Calculations on Ti8CuPdZn2 in I4/mmm with PET-OMAD-S (machine-learned potential) yield a bulk modulus of 118 GPa.
Calculations on Li2NbVTe4 in P-6m2 with PBEsol yield a m_h* (harmonic average over directions) of 1.244 m0, a G_VRH of 35.96 GPa, an E_Hill of 88.50 GPa, a C11 of 113.9 GPa and a C12 of 30.07 GPa.
With PBEsol, we obtain for SrGaTaSe5 in C2/c a ΔH_f of -0.89 eV atom⁻¹.
Calculations on BaSrAu2S2H2 in P4mm with PBEsol yield an electron band mass of 0.20 m0.
With PET-OMat-S (machine-learned potential), we obtain for Ti3AuIn2 in P4/mmm (-1.5% biaxial strain in the (001) plane) a strain-induced change in total energy of 4.239 meV atom⁻¹ and a ⟨σ_∥⟩ (tension positive) of -2.491 GPa.
Calculations on Cs2NaRhF6 in Fm-3m with SG4 yield a ΔH_f of -2.31 eV atom⁻¹.
With HSE06, we obtain for TiRuNiSi3 in R3m (cell parameters taken from WRuNiSi3) an electronic DOS in a window of about ±0.2 eV centered on the Fermi energy of 0.373 states/eV per atom.
With HSE06, we obtain for wurtzite InAs (uniaxially strained by +3% along [0001], zero transverse strain) (remark: doubtful: the result may have an error that comes from the set-up or the analysis) a strain-induced change in total energy of 9.770 meV atom⁻¹ and an axial stress under uniaxial loading (tensile positive) of 3.777 GPa.
Calculations on Ga2SeS in R3m ((0001) in-plane biaxial strain of +2%) with LDA yield an electron band mass of 0.12 m0.
Calculations on HfZr2PdNi3Sb4 in Pm (+0.8% biaxial strain in the (001) plane) with PBEsol yield a volume of 19.0 Å³ per atom.
Calculations on Hf3Se4Te2 in C2/m with LDA (remark: doubtful: it includes the strain energy of another functional's geometry) yield a ΔH_f of -1.16 eV atom⁻¹.
With r²SCAN, we obtain for Al3Se2S in Immm an electronic DOS in a window of about ±0.2 eV centered on the Fermi energy of 0.387 states/eV per atom.